Calculated properties

Compound	Symmetry	Case	Functional	Remark	Result	experiment
BaSrZr2O6	R3m	-	GGA-PBEsol	-	E_form -3.38 eV/atom	-
Ru	Fm-3m	at 4 GPa	GGA-PBE	-	compression modulus 330 GPa	Ru (hexagonal, P63/mmc) at ambient pressure: bulk modulus = 321 GPa
Ca4AsI5	I4/mmm	-	PBE+D3(BJ)	-	V/N 39.0 Å³ per atom	-
MnNiPI	P3m1	-	GGA-PBE	-	average DOS within approximately ±0.2 eV of the Fermi level 0.526 states/eV per atom; mean magnitude of the group velocity on the Fermi surface 2.989 10⁵ m/s; spin polarization around the Fermi energy 59.65 %; maximum spin magnetic moment on a single atom 3.410 Bohr magnetons	-
LiNiO6I	P312	-	GGA-PBE	-	lowest optical-branch frequency at the BZ center (negative for an imaginary mode) 149.2 1/cm	-
Mg3Ti2O7	Cmc21	(001) in-plane biaxial strain of +2.4%	mBJ	-	calculated E_gap 3.87 eV	-
Nb2Ti3N5	I4/mmm	uniaxial [100] strain of +2%	GGA-PBEsol	-	V/N 9.9 Å³ per atom	-
Ge3C	P3m1	-	MACE-MPA-0 (machine-learned potential)	-	E_form 0.46 eV/atom	-
Fe7Pt8Ni	Cmmm	external pressure of 8 GPa	GGA-PBEsol	-	longest Pt–X distance (X = first-shell neighbor) 2.667 Å; volume strain ε_V -3.124 %	-
wurtzite InP	P63mc	-	Vashishta (force field)	-	Voigt–Reuss–Hill shear modulus 31.88 GPa; Hill Young's modulus E_H 82.68 GPa; E − E_ZB 3.97 meV/atom; Poisson's ratio (Voigt–Reuss–Hill average) 0.297; Vickers hardness predicted by an empirical model 4.814 GPa; longitudinal wave velocity of the polycrystalline aggregate 4.853 km/s	InP (F-43m): shear modulus = 34 GPa, Young's modulus = 89 GPa, Poisson's ratio = 0.36, microindentation hardness = 4.1 GPa, longitudinal speed of sound = 5.16 km/s
Ca2ZrRuO6	P4/mmm	-	AM05	not the ground state	average DOS within approximately ±0.2 eV of the Fermi level 0.476 states/eV per atom	-
Cs2CuInBr6	P4/mmm	-	optB88-vdW	-	average DOS within approximately ±0.2 eV of the Fermi level 0.157 states/eV per atom	-
NaAsNF	R3m	-	PBE+D3(BJ)	-	lowest optical-branch frequency at the BZ center (negative for an imaginary mode) 104.0 1/cm; ε_∞ (isotropic average) 5.453; polarization-averaged long-wavelength refractive index 2.335; birefringence n_∥ − n_⊥ relative to the optic axis -0.686	-
Sn2GeSi	Pmm2	(100) in-plane biaxial strain of +0.75%	GFN1-xTB (tight binding)	-	V/N 27.8 Å³ per atom	-
Ti3Cu2Al2	I4mm	-4.5% biaxial strain in the (001) plane, other dimensions held	r2SCAN meta-GGA	-	⟨d_NN⟩ 2.556 Å; minimum first-shell distance around Ti 2.640 Å; longest Ti–X distance (X = first-shell neighbor) 2.809 Å	-
InBi	P4/nmm	-	DFT-LDA	-	average DOS within approximately ±0.2 eV of the Fermi level 0.272 states/eV per atom	-